DFT results

Within r²SCAN, Ba$_2$Pt$_6$ZnSi (barium platinum zinc silicide) [R-3m, No. 166] is found to have a plasma frequency of 2.78 eV, an rms band velocity at the Fermi level of 5.75 ×10⁵ m/s, a ρ$_{0λ}$ product of 39.1 ×10⁻¹⁶ Ω m², a ħω_p,min of 1.15 eV, a Drude plasma energy (maximum over directions) of 3.30 eV and a product of resistivity and electron mean free path along the most favourable axis of 28.4 ×10⁻¹⁶ Ω m².
Within r²SCAN, BaRuRhGe$_2$ (barium ruthenium rhodium germanide) [I-4m2, No. 119] is found to have a plasma frequency of 3.49 eV, an rms band velocity at the Fermi level of 5.20 ×10⁵ m/s, a ρ$_{0λ}$ product of 21.6 ×10⁻¹⁶ Ω m², a ħω_p,min of 3.00 eV, a Drude plasma energy (maximum over directions) of 4.30 eV and a product of resistivity and electron mean free path along the most favourable axis of 13.9 ×10⁻¹⁶ Ω m².
La3Rh7Cu2 [R-3m] was studied in r²SCAN, where its plasma frequency equals 2.84 eV, its rms band velocity at the Fermi level equals 2.91 ×10⁵ m/s, its ρ$_{0λ}$ product equals 19.1 ×10⁻¹⁶ Ω m², its ħω_p,min equals 1.79 eV, its Drude plasma energy (maximum over directions) equals 3.24 eV and its product of resistivity and electron mean free path along the most favourable axis equals 15.1 ×10⁻¹⁶ Ω m².
Within r²SCAN, FeAlSi (iron aluminum silicide) [I4mm, No. 107] is found to have a plasma frequency of 3.17 eV, an rms band velocity at the Fermi level of 4.93 ×10⁵ m/s, a ρ$_{0λ}$ product of 28.0 ×10⁻¹⁶ Ω m², a ħω_p,min of 1.47 eV, a Drude plasma energy (maximum over directions) of 3.74 eV and a product of resistivity and electron mean free path along the most favourable axis of 20.7 ×10⁻¹⁶ Ω m².
Within r²SCAN, the Mg-In compound Mg$_7$In [I4/mmm, No. 139] is found to have a plasma frequency of 7.15 eV, an rms band velocity at the Fermi level of 11.1 ×10⁵ m/s, a ρ$_{0λ}$ product of 11.0 ×10⁻¹⁶ Ω m², a ħω_p,min of 6.41 eV, a Drude plasma energy (maximum over directions) of 7.49 eV and a product of resistivity and electron mean free path along the most favourable axis of 10.1 ×10⁻¹⁶ Ω m².
Within r²SCAN, the La-Pd-Ga compound La$_4$Pd$_2$Ga$_5$ [P2/m, No. 10] is found to have a plasma frequency of 3.41 eV, an rms band velocity at the Fermi level of 4.04 ×10⁵ m/s, a ρ$_{0λ}$ product of 18.1 ×10⁻¹⁶ Ω m², a ħω_p,min of 2.45 eV, a Drude plasma energy (maximum over directions) of 4.47 eV and a product of resistivity and electron mean free path along the most favourable axis of 11.2 ×10⁻¹⁶ Ω m².
W$_2$MnB$_2$ (tungsten manganese boride) [P4/mbm, No. 127] was studied in r²SCAN, where its plasma frequency equals 4.08 eV, its rms band velocity at the Fermi level equals 4.60 ×10⁵ m/s, its ρ$_{0λ}$ product equals 15.3 ×10⁻¹⁶ Ω m², its ħω_p,min equals 3.66 eV, its Drude plasma energy (maximum over directions) equals 4.27 eV and its product of resistivity and electron mean free path along the most favourable axis equals 14.3 ×10⁻¹⁶ Ω m².
the Mg-Al compound MgAl$_2$ [P6$_3$/mmc, No. 194] was studied in r²SCAN, where its plasma frequency equals 6.13 eV, its rms band velocity at the Fermi level equals 9.01 ×10⁵ m/s, its ρ$_{0λ}$ product equals 12.4 ×10⁻¹⁶ Ω m², its ħω_p,min equals 5.77 eV, its Drude plasma energy (maximum over directions) equals 6.30 eV and its product of resistivity and electron mean free path along the most favourable axis equals 11.8 ×10⁻¹⁶ Ω m².
Ba$_2$AuAs$_2$ (barium gold arsenide) [C2/m, No. 12] was studied in r2SCAN+rVV10, where its plasma frequency equals 0.87 eV, its rms band velocity at the Fermi level equals 4.45 ×10⁵ m/s, its ρ$_{0λ}$ product equals 309 ×10⁻¹⁶ Ω m², its ħω_p,min equals 0.40 eV, its Drude plasma energy (maximum over directions) equals 1.29 eV and its product of resistivity and electron mean free path along the most favourable axis equals 155 ×10⁻¹⁶ Ω m².
Sr$_2$IrBiN (strontium iridium bismuth nitride) [P4/mmm, No. 123] was studied in r2SCAN+rVV10, where its plasma frequency equals 4.95 eV, its rms band velocity at the Fermi level equals 7.24 ×10⁵ m/s, its ρ$_{0λ}$ product equals 16.1 ×10⁻¹⁶ Ω m², its ħω_p,min equals 2.29 eV, its Drude plasma energy (maximum over directions) equals 7.94 eV and its product of resistivity and electron mean free path along the most favourable axis equals 6.88 ×10⁻¹⁶ Ω m².
the Hf-Ru-Ir-In compound HfRuIrIn [F-43m, No. 216] was studied in r²SCAN, where its plasma frequency equals 1.61 eV, its rms band velocity at the Fermi level equals 4.20 ×10⁵ m/s and its ρ$_{0λ}$ product equals 91.8 ×10⁻¹⁶ Ω m².
Sc$_4$Ta$_2$C$_3$S$_3$ [C2/c, No. 15] was studied in r²SCAN, where its plasma frequency equals 3.29 eV, its rms band velocity at the Fermi level equals 3.95 ×10⁵ m/s, its ρ$_{0λ}$ product equals 19.2 ×10⁻¹⁶ Ω m², its ħω_p,min equals 1.28 eV, its Drude plasma energy (maximum over directions) equals 3.97 eV and its product of resistivity and electron mean free path along the most favourable axis equals 13.6 ×10⁻¹⁶ Ω m².
Within r²SCAN, the La-Pd-Au compound La$_4$Pd$_2$Au$_5$ [P2/m, No. 10] is found to have a plasma frequency of 3.30 eV, an rms band velocity at the Fermi level of 4.03 ×10⁵ m/s, a ρ$_{0λ}$ product of 19.3 ×10⁻¹⁶ Ω m², a ħω_p,min of 3.10 eV, a Drude plasma energy (maximum over directions) of 3.50 eV and a product of resistivity and electron mean free path along the most favourable axis of 16.9 ×10⁻¹⁶ Ω m².
Within r²SCAN, Ir6GaAl5 [Cmmm] is found to have a plasma frequency of 4.36 eV, an rms band velocity at the Fermi level of 7.11 ×10⁵ m/s, a ρ$_{0λ}$ product of 23.3 ×10⁻¹⁶ Ω m², a ħω_p,min of 4.34 eV, a Drude plasma energy (maximum over directions) of 4.39 eV and a product of resistivity and electron mean free path along the most favourable axis of 23.1 ×10⁻¹⁶ Ω m².
Ta5GeB2 [I4/mcm] was studied in r²SCAN, where its plasma frequency equals 3.55 eV, its rms band velocity at the Fermi level equals 4.76 ×10⁵ m/s, its ρ$_{0λ}$ product equals 19.5 ×10⁻¹⁶ Ω m², its ħω_p,min equals 3.49 eV, its Drude plasma energy (maximum over directions) equals 3.58 eV and its product of resistivity and electron mean free path along the most favourable axis equals 18.5 ×10⁻¹⁶ Ω m².
GaRh$_3$O$_6$ (gallium rhodium oxide) [P2/m, No. 10] was studied in r²SCAN, where its plasma frequency equals 2.82 eV, its rms band velocity at the Fermi level equals 4.17 ×10⁵ m/s, its ρ$_{0λ}$ product equals 28.1 ×10⁻¹⁶ Ω m², its ħω_p,min equals 0.16 eV, its Drude plasma energy (maximum over directions) equals 4.10 eV and its product of resistivity and electron mean free path along the most favourable axis equals 15.1 ×10⁻¹⁶ Ω m².